Compound & Space group & Case & Method & Remark & Mean electron effective mass [m_e] \\
\hline
As$_{4}$SO$_{7}$ & P$\bar{1}$ & pressure: 1.5 GPa & r2SCAN+D3(BJ) & - & 1.14 \\
C$_{14}$H$_{8}$Se$_{2}$ & P2$_{1}$/c & - & rVV10 & doubtful: two programs disagree under rVV10 & 2.12 \\
CdS$_{2}$O$_{7}$ & P$\bar{1}$ & - & TASK & - & 0.67 \\
C$_{16}$H$_{10}$HgN$_{4}$O$_{2}$ & P$\bar{1}$ & pressure: 2 GPa & rVV10 & - & 0.76 \\
Rb$_{2}$AgCoCl$_{6}$ (rubidium silver cobalt chloride) & P$\bar{3}$m1 & - & DFT (LDA) & - & 1.35 \\
monoclinic ScOF & P21/c & +2% biaxial strain in the (001) plane, other dimensions held & DFT (PBEsol) & - & 2.54 \\
C$_{6}$H$_{2}$Al$_{2}$Cl$_{2}$O$_{4}$ & P$\bar{1}$ & - & DFT (r2SCAN) & - & 1.95 \\
PbZn3Se4 & R3m & - & DFT (r2SCAN) & - & 0.62 \\
CsK$_{2}$InBr$_{4}$ (cesium potassium indium bromide) & I4/mmm & - & DFT (LDA) & - & 0.51 \\
AlHf$_{2}$NbO$_{8}$ (aluminum hafnium niobium oxide) & I$\bar{4}$m2 & - & DFT (r2SCAN) & - & 1.21 \\
C$_{5}$FeO$_{5}$ & C2/c & pressure: 4 GPa & SOGGA & - & 3.88 \\
ordered Sr$_{3}$Si$_{0.75}$Ge$_{0.25}$O & Pm & uniaxial strain ∥ [001]: +3%, transverse dimensions constant & DFT (PBEsol) & - & 0.16 \\
ordered Si$_{0.5}$Sn$_{0.5}$ & I$\bar{4}$ & biaxially strained by +0.8% in the (001) plane & DFT (PBEsol) & doubtful & 0.12 \\
ordered Rb$_{0.5}$K$_{0.5}$PbSb & P3m1 & - & MGGAC & - & 0.19 \\
SnGeSi6 & I-4 & +2.4% biaxial strain in the (100) plane, other dimensions held & TASK & - & 0.27 \\
AgHS & Pmc2$_{1}$ & - & PBEsol+D3(BJ) & - & 0.33 \\